Relaxed structures from a DFT study of these cases:
- N on O's site with added H near the interface of amorphous SiO2 on amorphous InGaZnO4 (model 2)
- N on O's site near the interface of amorphous SiO2 on amorphous InGaZnO4 (model 2)

They can include metastable forms and reference structures, such as a clean host or a free molecule. Learned potentials proposed many of the starting structures, and made any amorphous part.

A periodic cell (Ga20HIn20NO149Si35Zn20, charge +1, net moment 1 μB), relaxed in r2SCAN:
246
Lattice="11 0 0 0 11 0 0 0 26.7144" pbc="T T T"
In 8.445 5.83 0.081
In 0.004 9.034 0.074
O 7.013 1.471 0.205
O 3.554 9.017 0.171
Zn 9.088 1.187 0.257
O 7.316 3.965 0.495
Zn 10.78 3.556 0.604
O 6.698 6.89 0.742
Zn 5.887 0.125 0.873
O 6.811 9.467 0.875
O 9.761 10.558 1.011
Ga 2.575 10.491 1.114
Zn 2.657 7.519 1.234
O 9.718 7.817 1.29
Zn 2.282 2.496 1.653
O 3.943 6.174 1.711
O 4.26 0.062 1.773
O 9.642 2.456 1.818
H 4.387 3.61 1.85
O 1.443 9.17 1.808
O 1.119 4.043 2.058
O 9.093 5.342 2.108
O 1.671 0.818 2.207
In 8.476 9.243 2.266
Zn 10.67 6.619 2.418
Zn 10.588 0.696 2.479
In 7.935 3.472 2.538
O 3.793 3.364 2.584
In 5.707 6.692 2.595
O 1.475 6.848 2.93
In 2.807 5.261 3.25
N 6.638 2.075 3.44
O 7.464 7.659 3.448
Ga 4.581 10.278 3.454
O 6.734 5.094 3.636
Ga 1.635 8.595 3.64
O 8.964 10.8 3.56
O 3.535 8.783 3.702
O 6.382 10.202 3.743
In 10.998 3.574 3.756
Ga 8.463 5.991 3.862
Zn 4.838 2.34 4.047
Zn 1.901 0.797 4.333
O 0.154 1.619 4.258
O 9.122 4.081 4.421
O 4.419 6.297 4.402
O 10.043 6.754 4.443
O 3.861 0.642 4.485
Ga 7.411 0.652 4.459
O 0.915 10.002 4.633
O 1.558 4.583 4.98
Zn 6.891 8.678 5.118
Zn 10.089 0.06 5.185
Ga 5.694 5.143 5.31
O 4.41 3.708 5.357
Ga 3.712 7.736 5.471
O 1.784 7.759 5.539
O 8.659 1.333 5.697
O 5.044 9.019 5.955
Ga 2.71 3.597 6.135
O 6.644 6.721 6.098
O 8.318 9.564 6.097
In 0.187 6.355 6.162
O 6.183 0.966 6.268
O 2.345 1.774 6.275
In 9.04 3.255 6.435
O 6.946 4.191 6.408
In 4.319 0.062 6.529
Ga 1.09 9.46 6.48
O 3.991 6.667 7.02
O 10.992 10.95 6.952
O 9.5 5.299 7.105
O 2.708 9.849 7.247
Zn 7.881 0.377 7.323
Ga 7.688 5.769 7.32
Ga 0.874 1.476 7.429
Zn 6.214 2.636 7.365
O 10.927 3.049 7.402
O 10.855 8.296 7.438
Zn 5.582 7.744 7.489
Ga 9.027 8.818 7.589
O 2.848 4.108 7.873
O 8.076 2.279 8.151
O 1.061 6.062 8.165
O 8.167 7.383 8.346
Ga 2.975 5.958 8.355
O 4.41 0.608 8.594
Zn 0.066 4.455 8.761
O 8.37 10.11 8.792
Zn 3.345 2.491 8.864
O 5.398 3.034 9.042
O 5.412 8.735 9.047
O 1.67 1.425 9.085
O 7.176 5.216 9.065
Ga 0.655 7.803 9.233
In 3.531 9.7 9.179
O 2.564 7.723 9.524
O 4.159 5.739 9.807
Ga 8.7 6.154 9.806
Ga 8.603 2.684 9.851
Ga 5.644 4.63 9.936
O 0.504 9.564 10.026
Zn 9.824 10.555 10.04
O 9.974 1.491 10.155
O 9.484 4.372 10.161
O 10.312 7.054 10.214
In 7.011 8.922 10.324
In 5.233 1.312 10.473
Ga 0.704 1.972 10.526
O 3.648 2.621 10.847
O 1.029 3.815 10.785
O 7.351 2.131 11.116
Ga 3.701 7.064 11.132
O 3.493 10.587 11.062
O 7.874 7.098 11.176
O 6.087 10.603 11.326
O 8.721 9.719 11.527
Ga 2.721 3.916 11.654
In 1.565 10.103 11.742
O 5.897 4.722 11.76
Zn 10.564 4.655 11.923
O 5.306 7.854 11.859
O 0.916 1.093 12.105
O 2.983 5.676 12.237
In 9.654 7.93 12.249
O 2.706 8.255 12.258
In 7.62 0.376 12.463
Zn 6.926 3.373 12.683
O 10.787 6.292 12.832
In 6.689 6.394 12.78
In 4.391 9.625 12.774
Zn 1.47 7.035 13.175
O 0.307 9.048 13.295
O 2.568 3.412 13.42
O 6.168 1.823 13.483
O 8.089 4.729 13.516
O 10.345 3.459 13.604
O 9.008 0.735 13.836
O 8.165 7.569 13.827
O 2.449 10.467 13.795
In 0.945 2.088 13.904
O 5.62 10.46 14.192
In 3.463 5.055 14.271
O 5.278 6.2 14.407
Si 1.141 9.838 14.483
Si 9.178 4.096 14.572
Si 5.614 0.977 14.764
O 0.176 0.059 14.993
O 2.171 6.492 15.075
Si 9.531 10.987 15.138
O 4.154 1.512 15.238
O 8.951 9.506 15.313
O 8.296 3.027 15.419
Si 8.172 8.105 15.354
O 4.031 8.223 15.603
O 1.643 2.459 15.743
O 9.857 5.017 15.743
Si 5.301 7.218 15.707
O 6.608 8.124 15.802
O 1.436 8.9 15.755
O 6.607 1.147 16.048
Si 3.168 2.392 16.15
Si 2.526 7.754 16.052
O 3.882 3.965 16.159
O 9.201 0.794 16.488
Si 7.993 1.861 16.492
O 8.901 7.251 16.496
O 5.089 6.206 16.954
Si 9.403 5.839 17.072
Si 4.651 4.729 17.433
O 2.56 7.502 17.631
O 3.179 1.929 17.684
O 5.916 3.875 17.869
O 8.217 5.083 17.874
O 7.992 2.433 18
O 10.554 6.149 18.165
O 0.756 0.767 18.425
Si 7.407 3.842 18.508
O 3.634 4.82 18.657
Si 2.029 1.754 18.801
Si 2.579 7.905 19.2
O 1.408 3.172 19.266
O 9.87 9.765 19.277
O 2.993 9.443 19.464
Si 10.862 0.039 19.581
Si 10.856 6.534 19.718
O 1.128 7.522 19.775
O 2.897 1.066 19.99
O 3.648 7.03 20.019
O 7.395 3.89 20.119
Si 3.801 5.439 20.155
O 9.934 1.121 20.378
O 9.689 7.41 20.447
O 0.133 5.136 20.513
Si 2.563 10.586 20.539
Si 9.296 8.974 20.62
O 0.966 10.493 20.65
Si 1.267 3.981 20.661
O 5.263 5.226 20.735
O 2.663 4.724 21.042
O 7.703 9.038 20.986
Si 6.515 4.451 21.36
Si 9.408 0.573 21.819
O 0.992 2.857 21.793
O 7.785 0.527 21.933
O 9.827 9.958 21.86
O 3.197 10.451 21.994
O 5.917 3.234 22.242
Si 7.25 10 22.242
O 7.355 5.477 22.253
O 5.659 9.867 22.344
O 10.061 1.495 22.974
Si 4.404 10.604 23.029
Si 0.48 2.256 23.188
O 4.868 1.109 23.376
O 9.631 4.957 23.404
O 8.859 7.383 23.38
Si 8.279 5.864 23.518
Si 5.34 2.623 23.596
O 7.843 9.704 23.735
O 1.42 1.215 24.032
O 4.007 3.389 24.181
O 0.499 3.471 24.245
O 0.953 6.008 24.26
Si 8.89 8.649 24.388
O 3.906 9.941 24.411
Si 10.799 4.889 24.489
O 6.489 2.779 24.748
O 3.219 7.365 24.791
O 7.578 5.618 24.926
O 10.315 9.179 24.86
Si 2.06 6.389 25.374
O 5.593 8.306 25.436
Si 4.012 8.659 25.377
Si 1.258 1.269 25.653
Si 3.503 3.556 25.698
O 8.178 8.137 25.795
O 2.768 4.975 25.905
O 10.271 4.928 26.051
O 10.856 1.847 26.229
O 2.449 2.367 26.248
O 1.581 10.817 26.278
Si 6.426 2.924 26.357
Si 6.744 8.224 26.532
O 1.307 7.154 26.583
O 4.817 3.255 26.678

A periodic cell (Ga20HIn20NO149Si35Zn20, charge +1, net moment 1 μB), relaxed in r2SCAN:
246
Lattice="11 0 0 0 11 0 0 0 26.7144" pbc="T T T"
In 8.341 5.637 0.003
O 1.341 6.997 0.019
In 0.037 9.02 0.03
O 6.887 1.29 0.125
Zn 8.933 1.047 0.209
O 3.6 9.078 0.157
O 7.268 3.81 0.462
Zn 10.618 3.361 0.551
O 6.723 6.803 0.693
Zn 5.74 10.888 0.719
O 6.836 9.361 0.875
O 9.748 10.48 0.951
Ga 2.525 10.552 1.129
O 9.88 7.721 1.242
Zn 2.762 7.621 1.293
Zn 2.244 2.646 1.646
O 9.453 2.299 1.728
Zn 0.033 6.223 1.703
O 4.019 6.263 1.726
O 4.22 0.061 1.789
O 1.465 9.171 1.799
O 0.839 4.162 1.912
O 9.073 5.314 2.03
O 1.584 0.902 2.131
In 8.616 9.105 2.189
H 6.259 1.663 2.305
Zn 10.555 0.723 2.415
In 7.942 3.511 2.59
In 5.797 6.701 2.594
O 1.461 6.793 2.935
O 3.327 3.348 3.005
N 6.524 2.047 3.212
In 2.917 5.338 3.292
O 7.528 7.699 3.412
Ga 4.541 10.277 3.478
O 9.013 10.75 3.478
Ga 1.545 8.543 3.64
O 6.831 5.155 3.671
O 3.481 8.786 3.7
In 0.152 3.647 3.828
Ga 8.634 6.07 3.764
O 6.34 10.189 3.793
Zn 4.756 2.482 3.963
Ga 7.468 0.647 4.086
Zn 1.862 0.827 4.22
O 0.101 1.657 4.261
O 9.217 4.093 4.383
O 4.489 6.348 4.432
O 3.831 0.672 4.464
O 9.998 6.889 4.61
O 0.878 10.022 4.595
O 1.568 4.677 5.101
Zn 6.908 8.713 5.123
Zn 9.987 0.111 5.19
Ga 5.77 5.202 5.319
O 4.55 3.727 5.507
O 1.774 7.805 5.543
Ga 3.701 7.787 5.464
O 8.352 1.341 5.58
O 4.982 9.107 5.97
Ga 2.79 3.642 6.14
O 6.651 6.798 6.14
O 8.312 9.627 6.124
In 0.221 6.356 6.162
O 2.385 1.809 6.297
In 9.015 3.249 6.365
O 7.028 4.262 6.421
Ga 1.032 9.493 6.445
In 4.099 0.143 6.495
O 5.968 1.018 6.823
O 10.941 0.017 6.902
O 3.955 6.743 7.037
O 9.53 5.289 7.169
Zn 7.798 0.378 7.324
O 10.899 3.048 7.327
Ga 7.74 5.842 7.331
O 2.601 9.921 7.31
Ga 0.877 1.506 7.41
Zn 6.21 2.844 7.458
Zn 5.558 7.808 7.477
O 10.857 8.351 7.467
Ga 9.04 8.861 7.599
O 2.865 4.152 7.889
O 8.101 2.307 8.121
O 1.052 6.096 8.183
Ga 2.963 5.997 8.368
O 8.199 7.426 8.373
O 4.369 0.673 8.615
Zn 10.932 4.517 8.636
O 8.365 10.142 8.809
Zn 3.32 2.578 8.917
O 1.662 1.477 9.074
O 5.391 3.102 9.143
O 7.177 5.267 9.073
O 5.416 8.777 9.052
Ga 0.645 7.834 9.238
In 3.525 9.683 9.182
O 2.554 7.747 9.543
Ga 8.616 2.705 9.83
O 4.162 5.789 9.822
Ga 8.707 6.186 9.831
Ga 5.662 4.718 9.981
O 0.5 9.594 10.038
Zn 9.826 10.586 10.046
O 9.984 1.518 10.152
O 9.489 4.397 10.155
O 10.318 7.085 10.245
In 7.025 8.956 10.319
In 5.241 1.374 10.527
Ga 0.708 2.011 10.536
O 1.038 3.829 10.85
O 3.604 2.605 10.892
O 3.491 10.61 11.038
O 7.373 2.165 11.117
Ga 3.7 7.09 11.151
O 7.872 7.129 11.194
O 6.089 10.641 11.319
O 8.725 9.746 11.537
Ga 2.718 3.936 11.695
In 1.563 10.132 11.745
O 5.894 4.762 11.804
Zn 10.58 4.692 11.919
O 5.308 7.883 11.867
O 0.914 1.113 12.111
O 2.987 5.703 12.257
In 9.659 7.959 12.265
O 2.708 8.286 12.264
In 7.631 0.401 12.46
Zn 6.952 3.405 12.69
In 6.697 6.436 12.806
In 4.394 9.653 12.765
O 10.782 6.316 12.856
Zn 1.468 7.062 13.184
O 0.321 9.069 13.307
O 6.167 1.848 13.464
O 2.596 3.436 13.461
O 8.101 4.761 13.526
O 10.351 3.479 13.604
O 9.01 0.734 13.845
O 8.171 7.603 13.848
O 2.466 10.492 13.792
In 0.953 2.117 13.907
O 5.624 10.484 14.179
In 3.483 5.094 14.284
O 5.29 6.244 14.431
Si 1.159 9.865 14.488
Si 9.189 4.115 14.574
Si 5.618 1 14.751
O 0.193 0.085 14.991
O 2.181 6.529 15.069
Si 9.55 10.995 15.143
O 4.165 1.539 15.233
O 8.993 9.508 15.346
O 8.302 3.04 15.408
Si 8.184 8.124 15.38
O 4.04 8.256 15.638
Si 5.313 7.256 15.735
O 1.645 2.466 15.754
O 9.867 5.023 15.753
O 6.619 8.163 15.828
O 1.454 8.937 15.767
O 6.62 1.154 16.027
Si 3.174 2.414 16.146
Si 2.532 7.779 16.059
O 3.882 3.991 16.159
O 9.218 0.81 16.487
Si 8.004 1.869 16.476
O 8.891 7.246 16.517
O 5.098 6.231 16.973
Si 9.412 5.837 17.084
Si 4.659 4.747 17.432
O 2.545 7.485 17.631
O 3.196 1.945 17.679
O 5.929 3.885 17.836
O 8.241 5.075 17.902
O 7.994 2.427 17.986
O 10.577 6.149 18.162
O 0.768 0.773 18.408
Si 7.408 3.83 18.498
O 3.646 4.821 18.659
Si 2.042 1.758 18.791
Si 2.58 7.9 19.194
O 9.885 9.758 19.248
O 1.42 3.172 19.263
O 2.985 9.443 19.427
Si 10.866 0.041 19.556
Si 10.867 6.526 19.718
O 1.139 7.512 19.79
O 2.909 1.062 19.977
O 3.659 7.037 20.014
O 7.362 3.831 20.105
Si 3.806 5.445 20.154
O 9.925 1.117 20.347
O 9.696 7.404 20.431
O 0.134 5.127 20.513
Si 2.564 10.579 20.513
Si 9.306 8.97 20.591
O 0.967 10.5 20.631
Si 1.274 3.978 20.659
O 5.268 5.233 20.732
O 2.665 4.731 21.041
O 7.714 9.026 20.954
Si 6.503 4.42 21.342
Si 9.399 0.568 21.788
O 1.002 2.851 21.789
O 9.831 9.957 21.831
O 7.777 0.509 21.913
O 3.204 10.406 21.959
O 5.876 3.228 22.235
O 7.399 5.436 22.186
Si 7.263 9.973 22.221
O 5.673 9.817 22.325
O 10.046 1.498 22.938
Si 4.411 10.552 22.992
Si 0.474 2.233 23.171
O 4.864 1.059 23.333
O 8.861 7.355 23.331
O 9.656 4.941 23.396
Si 8.292 5.835 23.462
Si 5.307 2.579 23.575
O 7.869 9.677 23.711
O 1.392 1.166 24.005
O 3.953 3.304 24.168
O 0.504 3.435 24.246
O 0.959 5.973 24.351
Si 8.911 8.608 24.354
O 3.908 9.874 24.366
Si 10.801 4.849 24.503
O 6.455 2.725 24.724
O 7.533 5.577 24.837
O 10.351 9.114 24.812
O 3.192 7.327 24.886
O 5.603 8.264 25.426
Si 4.024 8.632 25.377
Si 2.084 6.296 25.466
Si 1.189 1.207 25.624
Si 3.471 3.444 25.698
O 8.204 8.089 25.757
O 2.805 4.891 25.941
O 10.746 1.723 26.148
O 10.235 4.859 26.052
O 2.346 2.321 26.242
Si 6.351 2.78 26.339
O 1.552 10.76 26.253
Si 6.777 8.145 26.499
O 4.753 3.07 26.659

A periodic cell (Ga20HIn20NO149Si35Zn20, charge +2), relaxed in r2SCAN:
246
Lattice="11 0 0 0 11 0 0 0 26.7144" pbc="T T T"
In 8.438 5.833 0.075
In 0.017 9.035 0.072
Zn 9.092 1.191 0.247
O 7.045 1.483 0.181
O 3.547 9.022 0.179
O 7.312 3.977 0.501
Zn 10.782 3.564 0.592
O 6.711 6.915 0.755
Zn 5.932 0.184 0.948
O 6.822 9.493 0.905
O 9.766 10.57 1.042
Ga 2.59 10.49 1.111
Zn 2.66 7.525 1.23
O 9.732 7.824 1.299
Zn 2.297 2.497 1.634
O 3.943 6.18 1.709
O 4.272 0.059 1.788
O 9.662 2.467 1.84
H 4.397 3.6 1.844
O 1.444 9.181 1.818
O 1.132 4.044 2.052
O 9.098 5.337 2.111
O 1.69 0.823 2.223
In 8.487 9.226 2.273
Zn 10.677 6.603 2.406
Zn 10.615 0.705 2.464
In 7.92 3.449 2.537
O 3.803 3.361 2.582
In 5.711 6.68 2.587
O 1.475 6.85 2.93
In 2.799 5.252 3.228
N 6.631 2.014 3.38
O 7.468 7.648 3.462
Ga 4.578 10.273 3.46
O 6.736 5.08 3.632
Ga 1.623 8.594 3.639
O 8.97 10.788 3.585
In 10.985 3.562 3.724
O 3.522 8.787 3.726
O 6.377 10.177 3.788
Ga 8.473 5.979 3.856
Zn 4.87 2.334 4.022
O 0.146 1.604 4.247
Zn 1.91 0.802 4.338
O 9.122 4.07 4.426
O 4.418 6.283 4.4
O 10.048 6.747 4.446
O 3.872 0.641 4.498
Ga 7.393 0.659 4.459
O 0.885 9.998 4.641
O 1.558 4.572 4.967
Zn 6.883 8.659 5.132
Zn 10.097 0.041 5.177
Ga 5.695 5.133 5.301
O 4.431 3.677 5.361
Ga 3.708 7.723 5.464
O 1.779 7.761 5.544
O 8.681 1.31 5.698
O 5.041 9.01 5.969
Ga 2.714 3.592 6.114
O 6.639 6.721 6.099
O 8.314 9.565 6.112
In 0.191 6.338 6.156
O 6.204 0.962 6.265
O 2.33 1.774 6.258
In 9.04 3.26 6.432
O 6.951 4.191 6.406
In 4.329 0.053 6.528
Ga 1.091 9.445 6.484
O 10.983 10.957 6.935
O 3.984 6.658 7.016
O 9.497 5.297 7.107
O 2.701 9.864 7.25
Zn 7.889 0.363 7.333
Zn 6.205 2.641 7.348
Ga 7.688 5.77 7.319
Ga 0.872 1.483 7.421
O 10.91 3.044 7.412
O 10.855 8.297 7.446
Zn 5.571 7.727 7.501
Ga 9.03 8.806 7.606
O 2.85 4.096 7.857
O 8.053 2.268 8.143
O 1.059 6.052 8.162
Ga 2.969 5.948 8.35
O 8.16 7.375 8.354
O 4.415 0.613 8.589
Zn 0.062 4.452 8.772
O 8.37 10.103 8.796
Zn 3.356 2.486 8.851
O 5.384 3.039 9.025
O 5.406 8.74 9.042
O 1.681 1.431 9.071
O 7.171 5.205 9.059
Ga 0.655 7.799 9.239
In 3.524 9.698 9.182
O 2.561 7.721 9.519
O 4.15 5.732 9.804
Ga 8.693 6.139 9.813
Ga 8.594 2.669 9.851
Ga 5.641 4.633 9.938
O 0.493 9.559 10.031
O 9.977 1.484 10.124
Zn 9.808 10.548 10.063
O 9.473 4.357 10.165
O 10.307 7.044 10.212
In 6.99 8.902 10.344
In 5.238 1.3 10.481
Ga 0.702 1.968 10.514
O 3.66 2.636 10.825
O 1.028 3.811 10.769
O 7.335 2.111 11.105
Ga 3.702 7.059 11.133
O 3.489 10.592 11.06
O 7.873 7.084 11.18
O 6.074 10.589 11.33
O 8.703 9.711 11.534
Ga 2.716 3.926 11.644
In 1.561 10.101 11.742
O 5.899 4.714 11.755
Zn 10.549 4.624 11.928
O 5.31 7.851 11.852
O 0.913 1.092 12.092
O 2.981 5.677 12.239
In 9.646 7.932 12.255
O 2.709 8.256 12.251
In 7.582 0.352 12.501
Zn 6.935 3.367 12.679
O 10.811 6.291 12.781
In 6.691 6.382 12.789
In 4.384 9.62 12.786
Zn 1.481 7.041 13.192
O 0.313 9.03 13.294
O 2.58 3.396 13.399
O 6.149 1.835 13.479
O 8.105 4.722 13.495
O 10.357 3.463 13.605
O 9.014 0.745 13.818
O 8.18 7.551 13.827
O 2.445 10.464 13.787
In 0.949 2.078 13.9
O 5.64 10.473 14.174
In 3.459 5.039 14.279
O 5.274 6.191 14.399
Si 1.139 9.834 14.484
Si 9.182 4.098 14.573
Si 5.608 0.987 14.768
O 0.174 0.06 14.977
O 2.17 6.493 15.066
Si 9.527 10.995 15.126
O 4.144 1.5 15.242
O 8.941 9.513 15.282
O 8.299 3.03 15.412
Si 8.175 8.106 15.351
O 4.03 8.22 15.582
O 1.647 2.478 15.729
O 9.853 5.036 15.731
Si 5.3 7.213 15.698
O 6.606 8.12 15.78
O 1.437 8.899 15.753
O 6.607 1.158 16.043
Si 2.53 7.754 16.052
Si 3.166 2.391 16.157
O 3.886 3.96 16.159
O 9.199 0.797 16.477
Si 7.995 1.869 16.493
O 8.907 7.268 16.499
O 5.086 6.205 16.944
Si 9.402 5.849 17.072
Si 4.652 4.73 17.437
O 2.572 7.507 17.628
O 3.164 1.928 17.687
O 5.918 3.875 17.868
O 8.211 5.09 17.859
O 7.998 2.442 17.998
O 10.552 6.15 18.166
O 0.747 0.772 18.43
Si 7.41 3.85 18.508
O 3.633 4.824 18.656
Si 2.018 1.758 18.812
Si 2.58 7.913 19.2
O 1.403 3.178 19.272
O 9.86 9.772 19.282
O 2.994 9.449 19.464
Si 10.856 0.042 19.588
Si 10.855 6.542 19.72
O 1.125 7.532 19.762
O 2.891 1.072 19.996
O 3.645 7.034 20.02
O 7.402 3.904 20.117
Si 3.801 5.444 20.156
O 9.933 1.127 20.387
O 0.136 5.148 20.518
O 9.688 7.415 20.451
Si 2.56 10.589 20.543
Si 9.29 8.979 20.626
Si 1.267 3.99 20.666
O 5.267 5.235 20.728
O 0.962 10.491 20.651
O 2.667 4.726 21.045
O 7.699 9.038 20.997
Si 6.518 4.462 21.357
Si 9.402 0.577 21.825
O 0.988 2.871 21.804
O 7.779 0.532 21.939
O 9.823 9.963 21.868
O 3.192 10.459 21.999
O 5.917 3.244 22.236
Si 7.244 10.005 22.247
O 7.356 5.488 22.254
O 5.654 9.869 22.355
O 10.056 1.498 22.983
Si 4.4 10.612 23.032
Si 0.473 2.261 23.192
O 4.868 1.116 23.382
O 9.629 4.966 23.41
O 8.867 7.394 23.396
Si 8.279 5.877 23.517
Si 5.342 2.631 23.588
O 7.837 9.713 23.744
O 1.416 1.219 24.036
O 4.009 3.396 24.18
O 0.488 3.469 24.262
O 0.96 6.008 24.266
Si 8.888 8.667 24.395
O 3.896 9.949 24.417
Si 10.799 4.895 24.491
O 6.494 2.798 24.739
O 3.231 7.366 24.809
O 7.57 5.633 24.925
O 10.31 9.208 24.873
Si 2.067 6.389 25.378
Si 4.015 8.672 25.382
O 5.598 8.337 25.459
Si 1.259 1.271 25.653
Si 3.509 3.558 25.696
O 8.184 8.158 25.811
O 2.771 4.974 25.917
O 10.27 4.941 26.056
O 10.859 1.844 26.247
O 2.451 2.367 26.251
Si 6.435 2.936 26.346
O 1.577 10.822 26.292
Si 6.752 8.256 26.549
O 1.308 7.156 26.587
O 4.822 3.249 26.678

A periodic cell (Ga20HIn20NO149Si35Zn20), relaxed in r2SCAN:
246
Lattice="11 0 0 0 11 0 0 0 26.7144" pbc="T T T"
O 7.133 1.504 0.025
In 8.442 5.916 0.131
In 0.061 9.02 0.052
Zn 9.095 1.145 0.208
O 3.516 8.996 0.16
O 7.309 4.025 0.472
Zn 10.745 3.559 0.6
O 6.728 7.063 0.786
O 6.846 9.661 0.954
O 9.81 10.526 0.976
Ga 2.634 10.489 1.118
Zn 2.684 7.511 1.245
O 9.751 7.74 1.229
Zn 6.166 0.535 1.454
Zn 2.301 2.496 1.644
O 3.968 6.164 1.72
H 4.412 3.605 1.828
O 1.465 9.171 1.815
O 4.306 10.994 1.792
O 9.672 2.444 1.85
O 1.122 4.039 2.05
O 9.098 5.299 2.115
O 1.685 0.819 2.198
In 8.517 9.165 2.223
Zn 10.621 0.656 2.441
Zn 10.694 6.554 2.403
In 7.865 3.389 2.512
O 3.816 3.356 2.557
In 5.725 6.689 2.607
O 1.49 6.828 2.928
N 6.584 1.795 3.019
In 2.818 5.225 3.24
O 7.508 7.604 3.469
Ga 4.583 10.239 3.466
O 9.021 10.709 3.515
O 6.724 5.047 3.624
Ga 1.645 8.574 3.637
In 10.962 3.511 3.704
O 3.54 8.738 3.734
O 6.372 10.102 3.849
Ga 8.475 5.924 3.853
Zn 4.966 2.273 3.983
Ga 7.453 0.629 4.224
Zn 1.912 0.767 4.305
O 0.153 1.574 4.271
O 9.098 4.034 4.412
O 4.421 6.263 4.416
O 10.065 6.687 4.433
O 3.86 0.613 4.487
O 0.919 9.97 4.638
O 1.563 4.529 4.965
Zn 6.891 8.636 5.146
Zn 10.064 0.035 5.181
O 4.437 3.637 5.3
Ga 5.692 5.098 5.295
Ga 3.712 7.703 5.484
O 8.561 1.283 5.595
O 1.781 7.726 5.553
O 5.016 8.987 6.019
Ga 2.743 3.535 6.089
In 0.22 6.3 6.128
O 6.636 6.693 6.109
O 8.329 9.528 6.114
O 2.348 1.724 6.294
O 6.094 0.989 6.351
In 8.989 3.185 6.387
O 6.935 4.169 6.425
In 4.264 0.059 6.535
Ga 1.075 9.43 6.477
O 10.96 10.919 6.95
O 3.975 6.627 7.039
O 9.5 5.253 7.112
Zn 7.775 0.306 7.225
Ga 7.684 5.741 7.322
O 2.668 9.839 7.277
Ga 0.854 1.445 7.417
Zn 6.178 2.626 7.393
O 10.879 2.996 7.351
Zn 5.561 7.709 7.508
O 10.858 8.264 7.457
Ga 9.039 8.796 7.602
O 2.881 4.053 7.832
O 8.071 2.231 8.124
O 1.053 6.014 8.16
Ga 2.958 5.884 8.347
O 8.176 7.355 8.35
O 4.359 0.584 8.636
Zn 10.908 4.468 8.633
O 8.341 10.091 8.788
Zn 3.316 2.451 8.866
O 1.618 1.423 9.09
O 5.394 3.012 9.086
O 7.145 5.215 9.077
O 5.39 8.679 9.088
Ga 0.646 7.774 9.235
In 3.518 9.668 9.188
O 2.544 7.7 9.543
Ga 8.579 2.66 9.821
O 4.111 5.692 9.831
Ga 8.675 6.148 9.815
Ga 5.622 4.616 9.953
O 0.48 9.537 10.041
Zn 9.818 10.551 10.003
O 9.463 4.356 10.139
O 9.945 1.48 10.187
O 10.305 7.024 10.228
In 7.019 8.939 10.305
In 5.202 1.287 10.488
Ga 0.675 1.979 10.54
O 3.612 2.591 10.858
O 1.016 3.795 10.859
O 7.342 2.134 11.116
Ga 3.667 7.052 11.134
O 3.484 10.557 11.082
O 7.859 7.107 11.18
O 6.086 10.592 11.346
O 8.726 9.725 11.523
Ga 2.714 3.899 11.674
In 1.548 10.096 11.745
O 5.878 4.72 11.78
Zn 10.559 4.668 11.906
O 5.267 7.829 11.888
O 0.9 1.082 12.116
In 9.645 7.935 12.243
O 2.955 5.668 12.255
O 2.673 8.243 12.274
In 7.643 0.391 12.436
Zn 6.922 3.371 12.683
In 6.675 6.4 12.781
In 4.376 9.608 12.791
O 10.754 6.29 12.854
Zn 1.445 7.022 13.181
O 0.282 9.053 13.309
O 2.603 3.396 13.448
O 6.173 1.812 13.484
O 8.083 4.734 13.518
O 10.343 3.464 13.615
O 8.996 0.747 13.847
O 8.15 7.585 13.83
O 2.435 10.465 13.807
In 0.949 2.096 13.902
O 5.583 10.456 14.22
In 3.468 5.067 14.271
O 5.284 6.199 14.428
Si 1.124 9.84 14.49
Si 9.176 4.105 14.573
Si 5.609 0.977 14.767
O 0.166 0.062 15.009
Si 9.521 0.001 15.146
O 2.163 6.488 15.086
O 4.157 1.535 15.245
O 8.934 9.523 15.328
O 8.288 3.047 15.431
Si 8.162 8.119 15.356
O 4.022 8.225 15.599
O 9.855 5.029 15.745
Si 5.298 7.228 15.716
O 1.637 2.463 15.75
O 6.601 8.136 15.817
O 1.423 8.899 15.762
O 6.603 1.155 16.053
Si 3.165 2.414 16.147
Si 2.518 7.757 16.051
O 3.875 3.99 16.169
O 9.196 0.813 16.497
Si 7.984 1.877 16.498
O 8.898 7.265 16.495
O 5.086 6.227 16.972
Si 9.401 5.854 17.071
Si 4.645 4.749 17.443
O 2.562 7.513 17.632
O 3.184 1.967 17.687
O 5.911 3.894 17.879
O 8.215 5.099 17.872
O 7.98 2.45 18.008
O 10.55 6.166 18.168
O 0.769 0.797 18.419
Si 7.404 3.863 18.515
O 3.634 4.846 18.672
Si 2.036 1.788 18.803
Si 2.577 7.935 19.195
O 1.414 3.201 19.28
O 9.883 9.793 19.268
O 2.998 9.473 19.445
Si 10.876 0.066 19.576
Si 10.858 6.562 19.719
O 1.122 7.561 19.765
O 2.91 1.099 19.983
O 3.638 7.063 20.027
O 7.401 3.934 20.124
Si 3.809 5.474 20.166
O 9.953 1.159 20.362
O 9.69 7.44 20.444
O 0.149 5.171 20.518
Si 2.581 10.616 20.529
Si 9.303 9.008 20.615
O 0.984 10.521 20.641
Si 1.278 4.011 20.677
O 5.282 5.292 20.729
O 7.713 9.074 20.983
O 2.678 4.75 21.056
Si 6.508 4.478 21.367
Si 9.41 0.612 21.799
O 0.997 2.893 21.81
O 9.842 10.001 21.839
O 7.785 0.57 21.878
O 3.233 10.484 21.97
O 5.855 3.239 22.174
Si 7.265 10.046 22.239
O 7.34 5.464 22.309
O 5.679 9.874 22.361
O 10.054 1.526 22.96
Si 4.419 10.616 23.037
Si 0.471 2.284 23.202
O 4.904 1.113 23.389
O 9.643 5.062 23.428
O 8.779 7.463 23.382
Si 5.339 2.647 23.566
Si 8.265 5.927 23.555
O 7.898 9.816 23.723
O 1.414 1.241 24.034
O 3.99 3.382 24.152
O 0.453 3.493 24.256
O 1.005 6.002 24.267
Si 8.887 8.721 24.404
O 3.861 9.932 24.38
Si 10.805 4.934 24.516
O 6.517 2.902 24.661
O 3.294 7.346 24.799
O 10.358 9.16 24.834
O 7.59 5.708 24.975
Si 2.121 6.381 25.376
Si 4.029 8.684 25.384
O 5.624 8.444 25.475
Si 1.275 1.273 25.663
Si 3.538 3.54 25.69
O 8.172 8.305 25.828
O 2.818 4.967 25.91
O 10.274 4.968 26.071
O 10.87 1.845 26.234
O 2.464 2.372 26.242
Si 6.496 2.954 26.285
O 1.613 10.825 26.282
O 4.866 3.219 26.627
O 1.35 7.145 26.574
Si 6.754 8.431 26.602
